Formula	Space group	Functional	Calculated E_g (direct) [eV]
orthorhombic SrLaAuS₃	No. 63	MS1	1.921